Computed values

aqueous [TiF3(OH)(H2O)2], distorted octahedral, singlet by B3LYP-D4/C-PCM with no outer waters -> bond distance d(O–H) for the H with the most positive atomic charge 0.972 angstrom, vibrational ZPE 177.0 kJ/mol, coordination number of Ti 6
[Cr(NH3)2(H2O)4]3+ (solvent: water), octahedral quartet, three unpaired electrons by B3LYP-D4/C-PCM with no outer waters -> bond distance d(O–H) for the H with the most positive atomic charge 0.975 angstrom, vibrational ZPE 472.1 kJ/mol, coordination number of Cr 6
[Hf(C2H5NO2)(OH)2(H2O)3]2+ in water, distorted pentagonal bipyramidal, singlet, ligand bound by 2 carboxyl O, protonated at amine N; ligand, in any protonation state: glycinate by B3LYP-D4/C-PCM with no outer waters -> bond distance d(O–H) for the H with the most positive atomic charge 0.971 angstrom, vibrational ZPE 472.8 kJ/mol, coordination number of Hf 7
singly charged C5H10NO2 cation in the aqueous phase, singlet, protonated at amine N and carboxyl O; ligand, in any protonation state: L-prolinate by B3LYP-D4/C-PCM with no outer waters -> bond distance d(O–H) for the H with the most positive atomic charge 0.978 angstrom, vibrational ZPE 415.8 kJ/mol
aqueous [Cu(C6H5N3)(H2O)2]⁺, distorted T-shaped, singlet, ligand bound by 1 ring N, protonated at ring N; ligand, in any protonation state: benzotriazole by B3LYP-D4/C-PCM with no outer waters -> bond distance d(O–H) for the H with the most positive atomic charge 0.971 angstrom, vibrational ZPE 409.4 kJ/mol, coordination number of Cu 3
aqueous species Ta(C2H3O2)(OH)5⁻, octahedral, singlet, ligand bound by 1 carboxyl O; ligand, in any protonation state: acetate by B3LYP-D4/C-PCM with no outer waters -> bond distance d(O–H) for the H with the most positive atomic charge 0.969 angstrom, vibrational ZPE 299.6 kJ/mol, coordination number of Ta 6
monocation [Co(C3H5O3)(H2O)5]⁺ in water solution, octahedral, quartet, ligand bound by 1 carboxyl O, protonated at alcohol O; ligand, in any protonation state: L-lactate by B3LYP-D4/C-PCM with no outer waters -> bond distance d(O–H) for the H with the most positive atomic charge 0.971 angstrom, vibrational ZPE 541.1 kJ/mol, coordination number of Co 6
aqueous [Co(C6H5O7)(H2O)3], octahedral, singlet, ligand bound by 1 alcohol O and 2 carboxyl O, protonated at carboxyl O; ligand, in any protonation state: citrate by B3LYP-D4/C-PCM with no outer waters -> bond distance d(O–H) for the H with the most positive atomic charge 0.973 angstrom, vibrational ZPE 519.6 kJ/mol, coordination number of Co 6
[Cd(NH2OH)(H2O)5]2+ in water, octahedral, singlet, ligand bound by 1 amine N, protonated at O on N; ligand, in any protonation state: hydroxylamine by B3LYP-D4/C-PCM with no outer waters -> bond distance d(O–H) for the H with the most positive atomic charge 0.971 angstrom, vibrational ZPE 426.3 kJ/mol, coordination number of Cd 6
aqueous [Zr(C3H4O3)(OH)2(H2O)3], distorted pentagonal bipyramidal, singlet, ligand bound by 1 alcohol O and 1 carboxyl O; ligand, in any protonation state: L-lactate by B3LYP-D4/C-PCM with no outer waters -> bond distance d(O–H) for the H with the most positive atomic charge 0.971 angstrom, vibrational ZPE 446.9 kJ/mol, coordination number of Zr 7
aqueous [Cu(C5H7NO4)(H2O)3] complex, square pyramidal, doublet, ligand bound by 1 amine N and 1 carboxyl O; ligand, in any protonation state: L-glutamate by B3LYP-D4/C-PCM with no outer waters -> bond distance d(O–H) for the H with the most positive atomic charge 0.971 angstrom, vibrational ZPE 538.7 kJ/mol, coordination number of Cu 5
aqueous [In(NO3)3(H2O)3], octahedral, singlet, ligand bound by 3 O; ligand, in any protonation state: nitrate by B3LYP-D4/C-PCM with no outer waters -> bond distance d(O–H) for the H with the most positive atomic charge 0.974 angstrom, vibrational ZPE 323.2 kJ/mol, coordination number of In 6
aqueous [Ta(C4H2O4)(OH)3(H2O)] complex, octahedral, singlet, ligand bound by 2 carboxyl O; ligand, in any protonation state: maleate by B3LYP-D4/C-PCM with no outer waters -> bond distance d(O–H) for the H with the most positive atomic charge 0.972 angstrom, vibrational ZPE 320.4 kJ/mol, coordination number of Ta 6
aqueous [InCl(H2O)5]²⁺, octahedral, singlet by B3LYP-D4/C-PCM with no outer waters -> bond distance d(O–H) for the H with the most positive atomic charge 0.973 angstrom, vibrational ZPE 327.2 kJ/mol, coordination number of In 6
aqueous [Ge(C6H4O2)2(H2O)2] complex, octahedral, singlet, ligand bound by 4 phenolic O; ligand, in any protonation state: catecholate by B3LYP-D4/C-PCM with no outer waters -> bond distance d(O–H) for the H with the most positive atomic charge 0.974 angstrom, vibrational ZPE 594.5 kJ/mol, coordination number of Ge 6
aqueous [Cu(C3H2O4)2(H2O)]³⁻, T-shaped, singlet, ligand bound by 2 carboxyl O; ligand, in any protonation state: malonate by B3LYP-D4/C-PCM with no outer waters -> bond distance d(O–H) for the H with the most positive atomic charge 0.983 angstrom, vibrational ZPE 345.9 kJ/mol, coordination number of Cu 3
aqueous species Fe(HP2O7)(OH)(H2O)3⁻, octahedral, sextet, ligand bound by 2 phosphoryl O, protonated at phosphoryl O; ligand, in any protonation state: pyrophosphate by B3LYP-D4/C-PCM with no outer waters -> bond distance d(O–H) for the H with the most positive atomic charge 0.971 angstrom, vibrational ZPE 339.0 kJ/mol, coordination number of Fe 6
aqueous species CrF(OH)3(H2O)2⁻, octahedral quartet, three unpaired electrons by B3LYP-D4/C-PCM with no outer waters -> bond distance d(O–H) for the H with the most positive atomic charge 0.971 angstrom, vibrational ZPE 233.7 kJ/mol, coordination number of Cr 6
aqueous [Ge(C2O4)(OH)2(H2O)2] complex, octahedral, singlet, ligand bound by 2 carboxyl O; ligand, in any protonation state: oxalate by B3LYP-D4/C-PCM with no outer waters -> bond distance d(O–H) for the H with the most positive atomic charge 0.975 angstrom, vibrational ZPE 276.6 kJ/mol, coordination number of Ge 6
[In(C5H10NO2S)(H2O)4]2+ in water, pentagonal bipyramidal, singlet, ligand bound by 1 amine N, 1 carboxyl O and 1 thioether S; ligand, in any protonation state: L-methioninate by B3LYP-D4/C-PCM with no outer waters -> bond distance d(O–H) for the H with the most positive atomic charge 0.973 angstrom, vibrational ZPE 673.0 kJ/mol, coordination number of In 7
aqueous species AgCl(OH)⁻, linear, spin multiplicity 1 by B3LYP-D4/C-PCM with no outer waters -> bond distance d(O–H) for the H with the most positive atomic charge 0.969 angstrom, vibrational ZPE 32.0 kJ/mol, coordination number of Ag 2
monocation [ZrCl3(H2O)4]⁺ in water solution, pentagonal-bipyramidal geometry, singlet state by B3LYP-D4/C-PCM with no outer waters -> bond distance d(O–H) for the H with the most positive atomic charge 0.973 angstrom, vibrational ZPE 269.3 kJ/mol, coordination number of Zr 7
aqueous [Ru(OH)2(H2O)4] complex, singlet state, distorted octahedral geometry by B3LYP-D4/C-PCM with no outer waters -> bond distance d(O–H) for the H with the most positive atomic charge 0.971 angstrom, vibrational ZPE 329.1 kJ/mol, coordination number of Ru 6
aqueous [Ti(C8H5O4)(OH)3(H2O)2] complex, distorted octahedral, singlet, ligand bound by 1 carboxyl O, protonated at carboxyl O; ligand, in any protonation state: phthalate by B3LYP-D4/C-PCM with no outer waters -> bond distance d(O–H) for the H with the most positive atomic charge 0.970 angstrom, vibrational ZPE 544.9 kJ/mol, coordination number of Ti 6